Relaxed structures from a DFT study of the etch step HBr(g) → Br (on 1 Y) + H (on 1 O) (HBr splitting its H-Br bond, starting over Y and O) on fluorinated bixbyite Y2O3(111), with 9.3 F per nm²

They can include metastable forms and reference structures, such as a clean host or a free molecule. Learned potentials proposed many of the starting structures, and made any amorphous part.

A slab (BrF18HO63Y48), relaxed in r2SCAN+rVV10 with the first 40 atoms held:
131
Lattice="14.9658 0 0 -7.4829 12.9608 0 0 0 25" pbc="T T F"
O -0.028 6.558 6
O -1.793 9.699 6
O 1.81 9.658 6.001
O 3.585 6.307 6.317
O -3.818 6.697 6.316
O 0.222 12.912 6.317
O 9.199 3.11 6.449
O 7.665 6.412 6.45
O 10.955 0.029 6.457
O 5.573 3.434 6.451
O 2.027 3.454 6.459
O 9.457 9.473 6.458
Y -0.003 8.639 6.75
Y 7.278 2.026 6.811
Y 9.565 5.29 6.811
Y 5.596 5.64 6.811
Y -1.866 5.791 6.893
Y 3.394 8.45 6.894
Y -1.538 11.675 6.894
Y 11.103 2.109 7.04
Y 3.754 2.286 7.041
Y 1.62 5.534 7.039
Y 7.582 8.562 7.041
Y -3.504 8.785 7.039
Y 1.873 11.597 7.039
Y 0.318 2.337 7.259
Y -5.621 11.512 7.259
Y 5.294 12.068 7.259
O 1.976 0.774 7.368
O 13.301 1.325 7.368
O 7.161 10.857 7.368
O 5.379 0.816 7.641
O 11.563 4.25 7.64
O 5.496 7.889 7.642
O -0.355 4.382 7.806
O 3.86 10.463 7.806
O -3.515 11.071 7.805
O -1.696 7.598 8.076
O 1.743 7.694 8.076
O -0.058 10.624 8.076
O 7.542 2.292 8.984
O 5.669 5.31 8.973
O 9.227 5.401 8.978
O 11.058 1.895 9.202
O 3.568 2.447 9.219
O 7.795 8.621 9.209
O 2.056 12.119 9.33
O 0.315 2.213 9.426
O 1.978 5.155 9.354
O -4.034 8.647 9.354
O -5.743 11.55 9.419
O 5.404 12.136 9.418
Y 13.176 1.358 9.846
Y 11.031 4.186 9.822
Y 5.816 7.448 9.822
Y 7.197 10.736 9.836
Y 2.058 0.869 9.858
Y 5.586 1.321 9.922
Y 0.022 4.36 10.026
Y -3.71 10.759 9.998
Y 3.69 10.788 9.99
Y 9.123 1.188 10.104
Y 3.933 4.466 10.141
Y 9.363 7.302 10.131
Y 7.48 4.317 10.153
Y 1.85 7.306 10.198
Y -2.099 7.695 10.2
Y 0.24 10.917 10.182
O -3.532 12.903 10.618
O 7.268 0.031 10.725
O -1.978 3.48 10.678
O -0.193 6.532 10.711
O 1.925 9.546 10.691
O 5.459 9.512 10.665
O -1.726 9.843 10.689
F 7.479 12.955 10.669
O 11.287 6.224 10.841
O 3.911 6.671 10.826
O 5.674 3.301 10.902
O 9.342 3.311 10.947
O 7.421 6.417 10.958
O 12.951 1.009 12.133
O 1.863 1.195 12.206
O 7.579 10.722 12.169
O -3.928 10.685 12.315
O 3.773 11.029 12.287
O 9.452 0.948 12.358
O 0.173 4.193 12.354
O 3.552 4.272 12.408
O 9.382 7.724 12.373
O 5.595 1.13 12.49
O 1.818 7.506 12.477
O -1.955 7.662 12.513
O 0.102 10.844 12.496
F 5.666 7.584 12.606
O 7.485 4.284 12.678
F 11.187 4.268 12.664
Y 3.741 0.032 12.821
Y 5.614 9.826 12.823
Y 0.019 0.017 12.863
Y -1.782 3.178 12.862
Y 1.91 9.706 12.945
Y -1.839 9.798 12.937
Y 7.415 0.02 12.955
Y 5.536 3.23 13.047
Y 3.643 6.438 13.02
Y -0.052 6.469 12.958
Y -3.741 6.572 13.028
Y 9.282 3.135 13.085
Y 7.55 6.426 13.09
Y 11.239 0.016 13.253
Y 9.324 9.754 13.262
Y 1.839 3.202 13.472
F -1.866 5.32 13.902
F 3.819 8.737 13.899
F 5.511 5.486 14.042
F -0.005 8.662 14.02
F -1.988 11.851 13.964
F 5.75 11.86 14.003
F -5.718 11.97 14.021
O -0.262 1.92 14.069
F 3.741 2.053 14.073
F 11.276 2.155 14.107
F 1.832 5.497 14.108
F 9.43 5.513 14.087
F 7.421 8.707 14.104
F 7.612 2.006 14.151
F -3.841 8.658 14.227
F 2.036 11.823 14.218
H -0.033 2.082 15.008
Br 1.522 3.12 16.264
